Calculated properties

MEAM (force field) run on Pt₅Al (P6̄2m, hexagonal) finished: K0 = 278 GPa
MACE-MPA-0+D3(BJ) (machine-learned potential) run on Li₂ThBr₆ (P3̄1m, trigonal) finished: K0 = 15 GPa
SevenNet-0 (machine-learned potential) run on TaTi3Ru4 (Im-3m) finished: K0 = 225 GPa
PET-OMat-S (machine-learned potential) run on B₅PAs₃Sb (R3m, rhombohedral) finished: K0 = 124 GPa
PET-OMat-S+D3(BJ) (machine-learned potential) run on ordered GaTe₀.₅S₀.₅ (P6₃mc, hexagonal) finished: K0 = 30 GPa
HSE06 hybrid DFT run on K₂TlCl₃ (Immm, orthorhombic) finished: K0 = 18 GPa
MEAM (force field) run on MnFeCo₂ (P4/mmm, tetragonal) finished: K0 = 198 GPa
DFT (PBEsol) run on ordered Hf₀.₇₅Zr₀.₂₅MnRhGe (P4̄3m, cubic) finished: K0 = 210 GPa
DFT (PBEsol) run on CaCuAl (I4/mmm, tetragonal) finished: K0 = 52 GPa
PET-OMAD-S (machine-learned potential) run on RhPt₂Al₃ (P4/mmm, tetragonal) finished: K0 = 189 GPa
DFT (PBEsol) run on CsPdTe (C2/m, monoclinic) finished: K0 = 14 GPa
SevenNet-0 (machine-learned potential) run on ZrTiNbN₃ (C2/c, monoclinic) finished: K0 = 278 GPa
SevenNet-l3i5 (machine-learned potential) run on PbBiO₂F (P2₁/m, monoclinic) finished: K0 = 48 GPa
PET-OMAD-S (machine-learned potential) run on Y2Sc3 (I4/mmm) finished: K0 = 44 GPa
SevenNet-0 (machine-learned potential) run on MnCu₃In₄ (I4/mmm, tetragonal) finished: K0 = 76 GPa
PET-OMat-S (machine-learned potential) run on Ag₂Cu₅Al₅ (P3m1, trigonal) finished: K0 = 102 GPa